First-principles data

MnP-type NiSi(010)/12.3 F atoms per nm²/MnP-type NiSi(010) junction, listed in order from bottom to top, close-packed rows aligned in plane | PBEsol + Landauer transport (remark: the same calculation in r2SCAN missed its lab check on sharp joins of pure metals; an idealized interface) | resistance-area product 13.3 fΩ m² | average electron reflection coefficient 88.3 % | G/A (Landauer) 0.06635 ×10¹⁵ S/m²
D513 Ni2Al3(11-20) / 7 atomic planes of N-terminated rock-salt TiN(111) / D513 Ni2Al3(11-20) junction, stacking sequence from the bottom, 3:14:3 surface-cell match, coherency strain at most 4.1%, relative azimuthal rotation of close-packed rows between neighbours 17° then 17° | PBEsol + Landauer transport (remark: the same calculation in r2SCAN missed its lab check on sharp joins of pure metals; an idealized interface; its magnetic state is unsure; a lower structure may exist) | resistance-area product 5.87 fΩ m² | average electron reflection coefficient 77.3 % | G/A (Landauer) 0.1318 ×10¹⁵ S/m²
Σ3 (111)[1-10] symmetric tilt grain boundary (coherent twin) in fcc Al | r²SCAN + Landauer transport (remark: this method missed its lab check) | resistance-area product 0.136 fΩ m² | average electron reflection coefficient 16.0 % | G/A (Landauer) 1.176 ×10¹⁵ S/m²
the asymmetric 19.1° tilt grain boundary about [111], (-1 5 -4)/(-1 2 -1) in fcc Rh | r²SCAN + Landauer transport (remark: this method missed its lab check; a form of nearly equal energy has another resistance) | resistance-area product 0.380 fΩ m² | average electron reflection coefficient 46.7 % | G/A (Landauer) 1.229 ×10¹⁵ S/m²
asymmetric [110] tilt grain boundary in fcc Cu with misorientation angle 45.0° and boundary planes ($\bar{2}$ 2 7)/($\bar{5}$ 5 3) | r²SCAN + Landauer transport (remark: this method missed its lab check; a lower structure may exist; may depend on the cell's size; may not be converged) | resistance-area product 0.171 fΩ m² | mean electron reflection probability for incidence from the ($\bar{2}$ 2 7) grain 16.3 % | mean electron reflection probability for incidence from the ($\bar{5}$ 5 3) grain 16.0 % | G/A (Landauer) 0.9467 ×10¹⁵ S/m²
F-decorated interface (3.3 F/nm²) between the Al and Al$_2$ terminations of θ-CuAl$_2$(110), listed in order from bottom to top, close-packed rows aligned in plane | LAK + Landauer transport (remark: the same calculation in r2SCAN missed its lab check on sharp joins of pure metals; an idealized interface) | resistance-area product 0.342 fΩ m² | average electron reflection coefficient 23.2 % | G/A (Landauer) 0.6765 ×10¹⁵ S/m²
the Al-terminated θ-CuAl2(110) / 4 atomic planes of bcc W(110) / Al-terminated θ-CuAl2(110) junction, listed from the bottom up, matched at 4:11:4 surface cells, strained by up to 3%, each crystal's close-packed rows turned from the last one's by 14° then 14° | r²SCAN + Landauer transport (remark: this method missed its lab check on sharp joins of pure metals; an idealized interface; may not be converged; a lower structure may exist) | resistance-area product 4.27 fΩ m² | average electron reflection coefficient 79.1 % | G/A (Landauer) 0.1854 ×10¹⁵ S/m²
the Σ41 (443)[1-10] symmetric tilt grain boundary in bcc W | r²SCAN + Landauer transport (remark: this method missed its lab check; may not be converged) | resistance-area product 1.73 fΩ m² | average electron reflection coefficient 59.3 % | G/A (Landauer) 0.3424 ×10¹⁵ S/m²